Relaxed structures from a DFT study of CH4 adsorbed on Si-terminated Mo3Si(110) precovered with 7.4 CH3 per nm²

They can include metastable forms and reference structures, such as a clean host or a free molecule. Learned potentials proposed many of the starting structures, and made any amorphous part.

A slab (C11H34Mo48Si24), relaxed in rev-vdW-DF2 with the first 32 atoms held:
117
Lattice="11.9807 0 0 -3.9936 11.2955 0 0 0 25" pbc="T T F"
Si 5.99 0 6
Si 9.984 1.412 6
Si 1.997 2.824 6
Si 5.99 4.236 6
Si -1.997 5.648 6
Si 1.997 7.06 6
Si 5.99 8.472 6
Si -1.997 9.884 6
Mo 0.499 0.706 6.865
Mo 3.494 0.706 6.865
Mo -0.499 3.53 6.865
Mo 8.486 3.53 6.865
Mo 4.493 6.354 6.865
Mo 7.488 6.354 6.865
Mo 0.499 9.178 6.865
Mo 3.494 9.178 6.865
Mo 7.987 0.706 7.729
Mo 5.99 2.118 7.729
Mo 3.994 3.53 7.729
Mo 1.997 4.942 7.729
Mo 0 6.354 7.729
Mo -1.997 7.766 7.729
Mo 7.987 9.178 7.729
Mo 5.99 10.589 7.729
Mo 1.498 2.118 8.594
Mo 10.483 2.118 8.594
Mo 6.489 4.942 8.594
Mo 9.485 4.942 8.594
Mo 2.496 7.766 8.594
Mo 5.491 7.766 8.594
Mo -1.498 10.589 8.594
Mo 1.498 10.589 8.594
Si 3.994 1.422 9.434
Si 7.966 2.833 9.43
Si -0.002 4.233 9.423
Si 3.996 5.651 9.423
Si 8.008 7.051 9.43
Si 0 8.461 9.434
Si 3.985 9.895 9.426
Si -3.985 11.284 9.426
Mo 9.432 0.652 10.307
Mo 6.49 0.772 10.342
Mo 2.557 3.586 10.33
Mo 1.437 6.298 10.33
Mo -2.497 9.111 10.342
Mo 6.543 9.231 10.307
Mo 5.408 3.471 10.396
Mo -1.414 6.412 10.396
Mo 2.007 0.713 11.124
Mo -0.025 2.091 11.084
Mo 9.977 3.514 11.121
Mo 7.987 4.942 11.104
Mo 5.997 6.37 11.121
Mo 4.018 7.792 11.084
Mo 1.987 9.171 11.124
Mo 0 10.589 11.179
Mo 7.543 2.169 11.98
Mo 0.388 4.81 12.007
Mo 3.606 5.074 12.007
Mo 8.431 7.715 11.98
Mo 4.47 10.517 11.969
Mo 7.511 10.662 11.969
Mo 4.35 1.93 12.228
Mo -0.357 7.953 12.229
Si 1.973 2.835 12.706
Si 2.021 7.049 12.706
Si 6.037 0 12.841
Si 9.959 1.375 12.82
Si 6.01 4.277 12.793
Si 9.964 5.606 12.793
Si 6.015 8.509 12.82
Si -2.044 9.883 12.841
H 0.429 4.322 14.19
H 3.564 5.561 14.191
C 1.166 3.475 14.327
C 2.827 6.409 14.328
C 4.309 1.99 14.456
C -0.316 7.892 14.457
H 1.128 0.065 14.706
H 3.698 1.108 14.715
C 10.075 1.621 14.722
C 6.327 4.378 14.678
C 9.646 5.504 14.678
C 5.899 8.262 14.722
H 0.296 8.772 14.718
H 2.868 9.818 14.705
C -2.275 10.432 14.667
C 2.275 10.745 14.666
H 0.57 2.67 14.778
H 3.423 7.213 14.778
H 5.286 1.871 14.94
H 3.826 2.869 14.905
H 9.092 4.575 14.867
H 6.88 5.307 14.868
H 0.165 7.012 14.905
H -1.293 8.01 14.94
H 10.308 2.661 14.989
H 6.933 3.532 15.04
H 9.04 6.35 15.04
H 5.666 7.222 14.989
H 1.906 3.843 15.051
H 2.087 6.041 15.051
H 6.793 0.226 15.243
H 10.844 0.959 15.154
H 9.11 1.349 15.178
H 6.864 8.534 15.178
H 5.13 8.924 15.154
H -2.804 9.657 15.242
H -1.306 10.619 15.153
H 1.306 10.554 15.151
H 5.389 4.39 15.251
H -1.397 5.49 15.252
H 3.956 0.26 17.312
H -0.134 9.765 17.341
C 0.17 10.656 17.905
H 1.244 10.602 18.118
H -0.389 10.701 18.847

A slab (C11H34Mo48Si24), relaxed in rev-vdW-DF2 with the first 32 atoms held:
117
Lattice="11.9807 0 0 -3.9936 11.2955 0 0 0 25" pbc="T T F"
Si 5.99 0 6
Si 9.984 1.412 6
Si 1.997 2.824 6
Si 5.99 4.236 6
Si -1.997 5.648 6
Si 1.997 7.06 6
Si 5.99 8.472 6
Si -1.997 9.884 6
Mo 0.499 0.706 6.865
Mo 3.494 0.706 6.865
Mo -0.499 3.53 6.865
Mo 8.486 3.53 6.865
Mo 4.493 6.354 6.865
Mo 7.488 6.354 6.865
Mo 0.499 9.178 6.865
Mo 3.494 9.178 6.865
Mo 7.987 0.706 7.729
Mo 5.99 2.118 7.729
Mo 3.994 3.53 7.729
Mo 1.997 4.942 7.729
Mo 0 6.354 7.729
Mo -1.997 7.766 7.729
Mo 7.987 9.178 7.729
Mo 5.99 10.589 7.729
Mo 1.498 2.118 8.594
Mo 10.483 2.118 8.594
Mo 6.489 4.942 8.594
Mo 9.485 4.942 8.594
Mo 2.496 7.766 8.594
Mo 5.491 7.766 8.594
Mo -1.498 10.589 8.594
Mo 1.498 10.589 8.594
Si 11.96 0.008 9.43
Si 3.991 1.409 9.423
Si 7.99 2.827 9.423
Si 0.021 4.228 9.43
Si 3.994 5.637 9.434
Si 7.978 7.071 9.426
Si 0.009 8.46 9.426
Si 3.993 9.894 9.435
Mo 6.55 0.762 10.329
Mo 5.431 3.474 10.329
Mo 1.497 6.287 10.344
Mo -1.444 6.407 10.307
Mo -2.55 9.124 10.307
Mo 6.489 9.244 10.343
Mo 9.402 0.648 10.396
Mo 2.579 3.588 10.396
Mo 1.99 0.689 11.12
Mo 0 2.118 11.103
Mo 9.991 3.547 11.122
Mo 8.012 4.969 11.083
Mo 5.98 6.348 11.125
Mo 2.007 9.184 11.125
Mo -0.025 10.562 11.083
Mo 3.993 7.765 11.179
Mo 4.382 1.985 12.006
Mo 7.599 2.25 12.006
Mo 0.444 4.892 11.982
Mo 8.462 7.696 11.968
Mo -0.475 7.837 11.968
Mo 7.542 10.639 11.981
Mo 3.636 5.127 12.227
Mo 4.351 10.404 12.227
Si 5.966 0.011 12.705
Si 6.015 4.225 12.705
Si 10.005 1.455 12.794
Si 1.977 2.778 12.79
Si -1.974 5.685 12.818
Si 1.952 7.062 12.845
Si 6.035 8.469 12.846
Si -2.021 9.846 12.819
H 4.423 1.503 14.188
H 7.555 2.727 14.186
C 5.159 0.653 14.325
C 6.824 3.581 14.324
C 3.673 5.056 14.455
C 4.309 10.475 14.455
C 10.32 1.567 14.68
C 1.657 2.668 14.673
C 9.87 5.469 14.722
H 4.286 5.933 14.725
H 6.782 6.966 14.722
C 1.742 7.609 14.676
C 6.236 7.921 14.677
H 1.198 8.565 14.718
H 3.692 9.6 14.722
C -1.899 10.085 14.722
H 7.428 4.38 14.773
H 0.567 11.145 14.775
H 7.827 0.064 14.898
H 1.108 1.734 14.856
H 10.877 2.496 14.863
H 4.15 4.172 14.9
H 2.693 5.172 14.932
H 5.286 10.354 14.938
H 10.922 0.722 15.048
H 5.898 1.019 15.05
H 1.044 3.508 15.036
H 9.705 4.421 15.01
H -1.672 11.126 14.993
H 6.084 3.217 15.05
H 9.05 6.085 15.127
H -1.124 9.426 15.147
H -1.175 5.819 15.184
H 1.172 6.857 15.242
H 2.717 7.744 15.169
H 5.259 7.785 15.164
H 6.801 8.674 15.247
H -2.86 9.804 15.18
H 9.381 1.589 15.252
H 2.591 2.659 15.251
H -0.15 4.783 17.199
H 1.61 5.12 17.262
C 0.766 4.662 17.791
H 0.965 3.594 17.936
H 0.636 5.148 18.764

A slab (C11H34Mo48Si24), relaxed in rev-vdW-DF2 with the first 32 atoms held:
117
Lattice="11.9807 0 0 -3.9936 11.2955 0 0 0 25" pbc="T T F"
Si 5.99 0 6
Si 9.984 1.412 6
Si 1.997 2.824 6
Si 5.99 4.236 6
Si -1.997 5.648 6
Si 1.997 7.06 6
Si 5.99 8.472 6
Si -1.997 9.884 6
Mo 0.499 0.706 6.865
Mo 3.494 0.706 6.865
Mo -0.499 3.53 6.865
Mo 8.486 3.53 6.865
Mo 4.493 6.354 6.865
Mo 7.488 6.354 6.865
Mo 0.499 9.178 6.865
Mo 3.494 9.178 6.865
Mo 7.987 0.706 7.729
Mo 5.99 2.118 7.729
Mo 3.994 3.53 7.729
Mo 1.997 4.942 7.729
Mo 0 6.354 7.729
Mo -1.997 7.766 7.729
Mo 7.987 9.178 7.729
Mo 5.99 10.589 7.729
Mo 1.498 2.118 8.594
Mo 10.483 2.118 8.594
Mo 6.489 4.942 8.594
Mo 9.485 4.942 8.594
Mo 2.496 7.766 8.594
Mo 5.491 7.766 8.594
Mo -1.498 10.589 8.594
Mo 1.498 10.589 8.594
Si 3.994 1.422 9.434
Si 7.966 2.833 9.43
Si -0.002 4.233 9.423
Si 3.996 5.651 9.423
Si 8.008 7.051 9.43
Si 0 8.461 9.434
Si 3.985 9.895 9.426
Si -3.985 11.284 9.426
Mo 9.432 0.652 10.308
Mo 6.49 0.772 10.342
Mo 2.557 3.586 10.33
Mo 1.437 6.298 10.33
Mo -2.497 9.111 10.342
Mo 6.543 9.231 10.307
Mo 5.408 3.471 10.396
Mo -1.414 6.412 10.396
Mo 2.007 0.713 11.124
Mo -0.025 2.091 11.084
Mo 9.977 3.514 11.121
Mo 7.987 4.942 11.104
Mo 5.997 6.37 11.121
Mo 4.018 7.792 11.084
Mo 1.987 9.171 11.124
Mo 0 10.589 11.179
Mo 7.543 2.168 11.98
Mo 0.388 4.81 12.007
Mo 3.606 5.074 12.007
Mo 8.431 7.715 11.979
Mo 4.47 10.518 11.969
Mo 7.511 10.662 11.969
Mo 4.35 1.931 12.228
Mo -0.356 7.953 12.228
Si 1.973 2.834 12.706
Si 2.021 7.049 12.706
Si 6.037 0 12.841
Si 9.96 1.375 12.82
Si 6.01 4.277 12.793
Si 9.964 5.606 12.793
Si 6.015 8.509 12.819
Si -2.044 9.883 12.84
H 0.429 4.322 14.191
H 3.564 5.561 14.19
C 1.167 3.474 14.328
C 2.827 6.409 14.327
C 4.31 1.992 14.457
C -0.316 7.894 14.456
H 1.121 0.062 14.704
H 3.697 1.112 14.719
C 10.075 1.622 14.722
C 6.328 4.38 14.678
C 9.647 5.505 14.678
C 5.899 8.263 14.722
H 0.295 8.775 14.716
H 2.859 9.816 14.707
C -2.276 10.433 14.666
C 2.272 10.746 14.668
H 0.572 2.669 14.778
H 3.423 7.213 14.778
H 5.287 1.873 14.939
H 3.829 2.872 14.904
H 9.093 4.576 14.868
H 6.882 5.309 14.867
H 0.167 7.014 14.905
H -1.293 8.011 14.94
H 10.31 2.662 14.988
H 6.934 3.534 15.04
H 9.041 6.351 15.04
H 5.665 7.223 14.989
H 1.907 3.842 15.052
H 2.087 6.04 15.051
H 6.796 0.224 15.243
H 10.841 0.958 15.155
H 9.109 1.353 15.177
H 6.864 8.533 15.178
H 5.131 8.926 15.154
H -2.799 9.655 15.243
H -1.308 10.627 15.15
H 1.302 10.562 15.154
H 5.39 4.393 15.252
H -1.396 5.492 15.252
H 4.106 0.145 17.343
H 0.005 9.651 17.336
C -0.209 10.56 17.913
H -1.287 10.623 18.104
H 0.331 10.525 18.866

A slab (C11H34Mo48Si24), relaxed in rev-vdW-DF2 with the first 32 atoms held:
117
Lattice="11.9807 0 0 -3.9936 11.2955 0 0 0 25" pbc="T T F"
Si 5.99 0 6
Si 9.984 1.412 6
Si 1.997 2.824 6
Si 5.99 4.236 6
Si -1.997 5.648 6
Si 1.997 7.06 6
Si 5.99 8.472 6
Si -1.997 9.884 6
Mo 0.499 0.706 6.865
Mo 3.494 0.706 6.865
Mo -0.499 3.53 6.865
Mo 8.486 3.53 6.865
Mo 4.493 6.354 6.865
Mo 7.488 6.354 6.865
Mo 0.499 9.178 6.865
Mo 3.494 9.178 6.865
Mo 7.987 0.706 7.729
Mo 5.99 2.118 7.729
Mo 3.994 3.53 7.729
Mo 1.997 4.942 7.729
Mo 0 6.354 7.729
Mo -1.997 7.766 7.729
Mo 7.987 9.178 7.729
Mo 5.99 10.589 7.729
Mo 1.498 2.118 8.594
Mo 10.483 2.118 8.594
Mo 6.489 4.942 8.594
Mo 9.485 4.942 8.594
Mo 2.496 7.766 8.594
Mo 5.491 7.766 8.594
Mo -1.498 10.589 8.594
Mo 1.498 10.589 8.594
Si 11.96 0.008 9.43
Si 3.991 1.408 9.423
Si 7.989 2.827 9.422
Si 0.021 4.228 9.43
Si 3.994 5.637 9.435
Si 7.978 7.071 9.425
Si 0.009 8.46 9.426
Si 3.994 9.894 9.435
Mo 6.55 0.762 10.329
Mo 5.43 3.473 10.329
Mo 1.498 6.287 10.343
Mo -1.443 6.407 10.308
Mo -2.549 9.124 10.307
Mo 6.49 9.244 10.343
Mo 9.401 0.648 10.396
Mo 2.579 3.588 10.396
Mo 1.99 0.69 11.121
Mo 0 2.118 11.104
Mo 9.991 3.546 11.121
Mo 8.013 4.97 11.082
Mo 5.981 6.348 11.125
Mo 2.007 9.183 11.125
Mo -0.025 10.562 11.083
Mo 3.994 7.765 11.179
Mo 4.381 1.984 12.006
Mo 7.6 2.252 12.006
Mo 0.445 4.893 11.982
Mo 8.463 7.695 11.968
Mo -0.475 7.836 11.969
Mo 7.543 10.64 11.98
Mo 3.638 5.127 12.228
Mo 4.35 10.405 12.227
Si 5.965 0.01 12.704
Si 6.017 4.224 12.702
Si 10.004 1.454 12.794
Si 1.977 2.782 12.794
Si -1.972 5.685 12.819
Si 1.952 7.061 12.846
Si 6.035 8.472 12.843
Si -2.021 9.846 12.819
H 4.424 1.505 14.186
H 7.559 2.7 14.164
C 5.156 0.653 14.323
C 6.834 3.561 14.308
C 3.683 5.058 14.456
C 4.31 10.473 14.455
C 10.322 1.563 14.679
C 1.662 2.676 14.679
C 9.88 5.449 14.722
H 4.296 5.938 14.717
H 6.809 6.98 14.717
C 1.748 7.606 14.678
C 6.249 7.926 14.672
H 1.191 8.555 14.724
H 3.695 9.596 14.721
C -1.899 10.084 14.722
H 7.446 4.353 14.756
H 0.561 11.146 14.77
H 7.825 0.061 14.899
H 1.106 1.748 14.867
H 10.878 2.492 14.863
H 4.166 4.176 14.899
H 2.708 5.175 14.942
H 5.287 10.354 14.937
H 10.926 0.717 15.044
H 6.099 3.198 15.04
H 1.057 3.522 15.044
H 9.668 4.406 14.996
H -1.681 11.127 14.994
H 5.895 1.016 15.051
H 9.092 6.097 15.141
H -1.119 9.432 15.146
H -1.147 5.746 15.185
H 1.191 6.846 15.247
H 2.724 7.753 15.164
H 5.275 7.773 15.162
H 6.803 8.687 15.242
H -2.858 9.796 15.181
H 9.385 1.582 15.253
H 2.599 2.66 15.252
H 5.713 5.287 16.892
H 7.473 5.183 17.223
C 6.505 5.522 17.613
H 6.537 6.606 17.775
H 6.3 5.015 18.563

A slab (C11H34Mo48Si24), relaxed in rev-vdW-DF2 with the first 32 atoms held:
117
Lattice="11.9807 0 0 -3.9936 11.2955 0 0 0 25" pbc="T T F"
Si 5.99 0 6
Si 9.984 1.412 6
Si 1.997 2.824 6
Si 5.99 4.236 6
Si -1.997 5.648 6
Si 1.997 7.06 6
Si 5.99 8.472 6
Si -1.997 9.884 6
Mo 0.499 0.706 6.865
Mo 3.494 0.706 6.865
Mo -0.499 3.53 6.865
Mo 8.486 3.53 6.865
Mo 4.493 6.354 6.865
Mo 7.488 6.354 6.865
Mo 0.499 9.178 6.865
Mo 3.494 9.178 6.865
Mo 7.987 0.706 7.729
Mo 5.99 2.118 7.729
Mo 3.994 3.53 7.729
Mo 1.997 4.942 7.729
Mo 0 6.354 7.729
Mo -1.997 7.766 7.729
Mo 7.987 9.178 7.729
Mo 5.99 10.589 7.729
Mo 1.498 2.118 8.594
Mo 10.483 2.118 8.594
Mo 6.489 4.942 8.594
Mo 9.485 4.942 8.594
Mo 2.496 7.766 8.594
Mo 5.491 7.766 8.594
Mo -1.498 10.589 8.594
Mo 1.498 10.589 8.594
Si 11.967 0.004 9.426
Si 3.991 1.409 9.423
Si 7.977 2.821 9.434
Si 0.01 4.239 9.434
Si 3.996 5.651 9.423
Si 8.001 7.055 9.426
Si 0.015 8.455 9.43
Si 3.979 9.9 9.43
Mo 9.423 0.684 10.343
Mo 5.458 3.453 10.33
Mo 2.529 3.606 10.33
Mo -1.435 6.376 10.343
Mo -2.528 9.109 10.308
Mo 6.522 9.246 10.308
Mo 6.517 0.803 10.396
Mo 1.47 6.256 10.396
Mo 1.979 0.673 11.083
Mo 0.002 2.129 11.124
Mo 7.985 4.931 11.125
Mo 6.008 6.387 11.083
Mo 4.007 7.778 11.121
Mo 1.997 9.177 11.104
Mo -0.013 10.578 11.121
Mo 9.984 3.53 11.179
Mo 4.404 1.968 12.007
Mo 3.583 5.092 12.006
Mo 8.428 7.72 11.969
Mo -0.471 7.833 11.981
Mo 4.465 10.522 11.981
Mo 7.547 10.636 11.969
Mo 7.617 2.314 12.226
Mo 0.371 4.746 12.227
Si 2.014 2.804 12.703
Si 5.972 4.256 12.704
Si 10.001 1.37 12.846
Si 9.967 5.69 12.846
Si 2.03 7.093 12.793
Si 6.018 8.507 12.819
Si -2.024 9.849 12.82
Si 1.963 11.262 12.793
H 3.938 1.85 14.186
H 4.049 5.212 14.184
C 2.89 2.26 14.322
C 5.095 4.8 14.323
C 7.536 2.331 14.453
C 0.452 4.728 14.455
H -0.316 1.146 14.722
C 10.585 1.356 14.676
H 8.153 3.205 14.723
H -0.168 3.855 14.721
C 9.382 5.702 14.677
H 8.301 5.907 14.721
C 2.027 7.426 14.679
C 5.832 8.309 14.721
C -1.831 10.048 14.721
C 1.975 10.925 14.677
H 2.333 1.428 14.773
H 5.652 5.63 14.776
H 7.974 1.451 14.939
H 6.54 2.484 14.89
H 1.445 4.573 14.898
H 0.013 5.609 14.939
H 2.718 8.259 14.865
H 1.284 10.092 14.865
H 2.99 3.08 15.045
H 4.992 3.979 15.046
H 1.028 7.714 15.045
H 4.925 7.75 14.991
H -0.922 10.607 14.986
H 2.975 10.635 15.038
H 6.71 7.795 15.146
H -2.707 10.562 15.149
H 10.054 0.578 15.245
H 10.399 2.325 15.164
H 9.572 4.734 15.164
H -2.071 6.482 15.246
H -1.774 9.049 15.183
H 5.778 9.308 15.182
H 5.643 0.507 15.252
H 2.355 6.547 15.251
H 4.184 1.629 17.241
H 5.763 2.48 17.251
H 4.257 3.378 17.626
C 4.776 2.416 17.725
H 4.897 2.178 18.788
